DFT results

CCSD(T)//ωB97X-D3(BJ) gives dissociative electron attachment to gas-phase AsO2I yielding AsO2⁻ + I (remark: not checked against measurements) a minimum energy thermochemically required for the reaction at 0 K of -1.99 eV.